a Si dangling bond bonded to two C atoms and one N atom near the interface between nitrided SiO₂ and 4H-SiC(112̄0) (depth 0.7 Å in 4H-SiC, interface 1) was studied in HSE06 hybrid DFT (remark: one site in one model; this method failed its lab check), where its trap energy E_T − E_V for the +1/0 transition, with E_V of 4H-SiC equals 1.39 eV and its trap energy E_T − E_V for the 0/-1 transition, with E_V of 4H-SiC equals 2.76 eV.